Simulation summary

[r²SCAN] tetragonal Co3Si (space group #140), (101) face, film thickness 8.0 Å (remark: doubtful): γ_surf = 1.70 J/m^2
[r²SCAN] orthorhombic Sr2PbGe2 (space group #65), (100) face, film thickness 8.1 Å: γ_surf = 0.79 J/m^2
[PET-MAD-S 1.6 (machine-learned potential)] orthorhombic barium chromate (space group #63), (001) face, film thickness 15.9 Å: γ_surf = 0.29 J/m^2
[GAM] La6PAs5 (space group C2/m), (010) surface, 12.9 Å film (remark: doubtful: it includes the strain energy of another functional's geometry): γ_surf = 0.90 J/m^2